[DFT-PBEsol] Fe2LaBaO6 (Fm-3m), under uniaxial strain of -3% in the [111] direction: density of states within about 0.2 eV of the Fermi level = 0.337 states/eV per atom, spin polarisation near the Fermi level = -47.36 %, largest spin moment on one atom = 2.702 μB, energy relative to the unstrained cell = 9.424 meV/atom, uniaxial stress, positive in tension = -8.653 GPa